Calculated properties

wurtzite CdS, Mn$_{\mathrm{Cd}}$ defect | r2SCAN+rVV10 | Mn–S nearest-neighbour bond length for charge +1: 2.34 Å | off-centre displacement of the Mn atom at charge +1: 0.01 Å
sphalerite (ZnS), Mn$_{\mathrm{i}}$ defect | HSE | Mn–S nearest-neighbour bond length for charge +2: 2.34 Å | Mn–S nearest-neighbour bond length for charge +1: 2.29 Å